First-principles data

A Zn atom (bonded to 5 O; 2.41 Å from the defect) at an O vacancy with one H 2.4 Å away (charge -1; as H on metal; the missing O was bonded to 3 In and 1 Ga; the metals nearest to the vacant site are Ga at 1.4 Å, In at 1.9 Å, In at 2.1 Å, In at 2.5 Å and Ga at 3.4 Å) in am-InGaZnO4 was studied in DFT-r2SCAN (remark: not checked against measurements; a learned potential made the glass; it may ionize in a larger cell; metals trap two of the electrons, and in HSE06 such forms are almost never as stable as charge +1; without the cell's charged background, about 0.2 eV higher per unit of positive charge; with the core hole its sign may differ), where its initial-state contribution to the Zn 1s binding energy shift from the average over Zn atoms in the defect-free film equals 0.16 eV and its initial-state Zn 1s core-level binding energy shift relative to the same atom in the defect-free structure equals -0.09 eV. Within transition-state theory on rev-vdW-DF2//r2SCAN+rVV10, the reaction Sb(CH3)3(g) → Sb(CH3)2* + CH3* (dissociative adsorption; the two halves go to facing atoms of two dimer rows) at whichever two nearby dimer atoms give the lowest path (bare Ge and bare Ge) on clean Ge(001)-2×1 (2.56 nm² cell) (remark: r2SCAN+rVV10 missed its lab check on barriers) is found to have a lg(k/s⁻¹), adsorbed state → TS, at 300 °C of 3.6, a lg(k/s⁻¹), adsorbed state → TS, at 400 °C of 4.9 and a lg(k/s⁻¹), adsorbed state → TS, at 500 °C of 5.8. Within r2SCAN+rVV10, Ti substituting for Si at the coincidence interface of Si-terminated CoSi2(111) with two sheets of graphene (minimum-energy site, area per solute 1.10 nm², surface cells matched 3:7, θ = 10.9°, ε_graphene = 0.1% and 0.1%) (remark: an idealized interface, with no sites tried inside the graphene) is found to have a closest Ti-Co separation at the solute atom of 2.34 Å, a closest Ti-Si separation at the solute atom of 2.66 Å, a Ti solute charge from Bader analysis of 1.43 e and a volume of the Voronoi polyhedron around the Ti solute of 14.0 Å³. Ni at the coincidence-site interface formed by joining Mo(110) to Ti(0001) (one impurity atom per 1.05 nm², near-coincidence match of 15:14 surface cells, in-plane rotation 0.4°, misfit accommodated by straining the titanium 1.4% and -0.6%) was studied in RPBE (remark: the same calculation in r2SCAN missed its lab check; an idealized interface, with no sites tried inside the Ti; the partner has distorted; may depend strongly on the coverage; the host has moments that may be an artifact), where its Rice-Wang strengthening energy per solute atom (positive = strengthening, negative = embrittling), solute remaining on the Mo surface equals 0.90 eV. interstitial H in amorphous In-Al oxide (In:Al = 2:1) (charge +1, as a hydroxyl whose O is bonded to In at 2.14 Å, In at 2.28 Å, In at 2.35 Å, with the next O 1.79 Å from H) was studied in DFT-r2SCAN (remark: a learned potential made the glass; this method's wavenumbers just missed their lab check), where its O-H stretching vibration wavenumber without anharmonic correction equals 3338 1/cm, its interatomic distance of the O–H bond equals 0.984 Å and its Bader atomic charge of H equals 0.61 e. the aqueous cleavage of the Ge-Si bond of GeH(SiH3)(OH)-SiH3 (a cluster model of SiGe) by water (helped by NH3) (3 further explicit waters, etchant at 1 mol/L, associative path) was studied in r2SCAN-D4/SMD//B3LYP-D4 (remark: this method missed its lab check), where its reactant-complex free energy at 25 °C, referenced to the free reactants equals 16.3 kJ mol⁻¹, its Gibbs energy change from the separated reactants to the first intermediate (adduct) at 25 °C equals 47.4 kJ mol⁻¹, its Gibbs energy at 25 °C of the second transition state, where the germanium–silicon bond breaks, referenced to infinitely separated reactants equals 119.2 kJ mol⁻¹, its G(INT2) − G(separated reactants) at 25 °C (bond broken, new group on the center) equals 106.5 kJ mol⁻¹, its relative Gibbs energy of the third transition state (hydrogen transfer, 25 °C, separated reactants = 0) equals 103.0 kJ mol⁻¹ and its Gibbs free energy of the product complex relative to the separated reactants at 25 °C equals 3.9 kJ mol⁻¹. gaseous SiMe3(NH2) (name: aminotrimethylsilane) was studied in binary-encounter-Bethe (BEB) theory on G0W0 levels//ωB97X-D3(BJ) (remark: not checked against measurements), where its Maxwellian EII rate coefficient at kT_e = 2 eV equals 3.4e-16 m³/s, its Maxwellian EII rate coefficient at kT_e = 3 eV equals 3e-15 m³/s, its Maxwellian EII rate coefficient at kT_e = 5 eV equals 2.1e-14 m³/s and its Maxwellian EII rate coefficient at kT_e = 10 eV equals 1.1e-13 m³/s. Within r2SCAN+rVV10, a surface O atom (bonded to 3 Hf, and to W of the adsorbate; 1.0 Å below the adsorbate-free surface's top heavy atom) beside the adsorbed product of the step O-H* + WCl5 → O-WCl4* + HCl on hydroxylated monoclinic HfO2(-111), with 2.3 terminal OH and 2.3 bridging OH per nm² (coverage 0.76 per nm²) (remark: the product may have lower forms) is found to have a smallest bond length d(O–Hf) of 2.21 Å, a longest O–Hf bond length of 2.39 Å and a d(O–W_ads) of 2.06 Å. N(CH3)2 adsorbed on Ru/Si-terminated CsCl-type RuSi(110) precovered with 6.2 C per nm² (0.97 nm² cell) was studied in rev-vdW-DF2 (remark: the surface itself rearranges; may include a further rebuilding of the surface), where its adsorbate net charge from Bader charge analysis equals -0.72 e, its change in surface work function after adsorption equals -0.56 eV and its highest harmonic wavenumber of the adsorbate equals 3013 1/cm. the exit-channel complex of the protolysis Hf(CH3O)4(g) + HBr(g) → Hf(CH3O)3Br(g) + CH3OH(g) (singlet state) was studied in ωB97X-D3(BJ), where its S_rel (298 K, 1 bar, separated reactants as zero) equals -137.0 J/(mol K) and its sum of Hirshfeld charges on the atoms of the first reactant equals 0.10 e. interstitial hydrogen close to the interface of o-HfO2(100) with amorphous SiO2 (within amorphous SiO2, 1.9 Å off interface 1, attached to 1 O in charge state q = +1, to 1 Si in charge state q = -1) was studied in DFT-HSE06 (remark: one site in one model; its depth differs with its charge; this method missed its lab check; includes rebonding), where its configuration coordinate displacement ΔQ for the +1/-1 transition equals 9.4 amu^½ Å. the initially clean α-Al2O3(1-102) surface after adsorption of 8.2 HF molecules per nm² (1.22 nm^2 surface supercell) was studied in r2SCAN+rVV10, where its initial-state mean Bader charge of the surface aluminum atoms that go on to bond 1 added F equals 2.58 e, its post-modification mean Bader charge of surface Al bound to 1 added F equals 2.61 e, its starting mean length of the surviving Al–O back bonds at surface Al to which 1 added F will be bonded equals 1.869 Å and its post-modification average Al–O back-bond distance (unbroken bonds) at surface Al sites with 1 added F equals 1.945 Å.